Computed values

Formula  Symmetry  Case  Functional  Result
Ag5Sn  #5  -  DFT (PBEsol)  softest optical mode frequency at q = 0 (negative if unstable) 69.74 cm^-1
hexagonal ZrO  P-62m  +1.6% uniaxial strain along [1-100]  DFT (PBEsol)  softest optical mode frequency at q = 0 (negative if unstable) 189.0 cm^-1
CsYZnSe3  #63  -  r2SCAN meta-GGA  softest optical mode frequency at q = 0 (negative if unstable) 36.19 cm^-1; average κ_L at room temperature 1.421 W/m·K; average lattice thermal conductivity of the isotopically pure crystal at room temperature 1.436 W/m·K
AgCuAl4  #156  -  DFT (PBEsol)  softest optical mode frequency at q = 0 (negative if unstable) 65.93 cm^-1; ρ_ph(300 K) in the ab plane 5.386 μΩ-cm; phonon resistivity ρ_ph parallel to c at room temperature 5.273 μΩ-cm; electron-phonon mass enhancement parameter λ 0.334; average distance an electron travels between collisions at room temperature 18.09 nm
POF  #33  -  PET-OMat-S+D3(BJ) (machine-learned potential)  softest optical mode frequency at q = 0 (negative if unstable) 22.58 cm^-1
Zn5S2SeTe2  #8  under biaxial strain of -2% in the (001) plane  HSE06 hybrid DFT  softest optical mode frequency at q = 0 (negative if unstable) 50.22 cm^-1
Hf2PbC MAX phase  -  under biaxial strain of -1.5% in the (0001) plane  r2SCAN meta-GGA  softest optical mode frequency at q = 0 (negative if unstable) 43.74 cm^-1
La2Rh  #166  -  SevenNet-0 (machine-learned potential)  softest optical mode frequency at q = 0 (negative if unstable) 75.01 cm^-1
Li2SiSe3  #44  constrained to the Li2GeSe3 lattice  HSE06 hybrid DFT  softest optical mode frequency at q = 0 (negative if unstable) 62.64 cm^-1
Ta3NbCr2  #123  -  DFT (PBEsol)  softest optical mode frequency at q = 0 (negative if unstable) 54.10 cm^-1
BeZnS2  #31  -  r2SCAN meta-GGA  softest optical mode frequency at q = 0 (negative if unstable) 89.42 cm^-1
Hf2CuIn  #123  -  DFT (PBEsol)  softest optical mode frequency at q = 0 (negative if unstable) 75.51 cm^-1; ρ_ph(300 K) in the ab plane 37.92 μΩ-cm; phonon resistivity ρ_ph parallel to c at room temperature 52.31 μΩ-cm; electron-phonon mass enhancement parameter λ 0.476; average distance an electron travels between collisions at room temperature 4.221 nm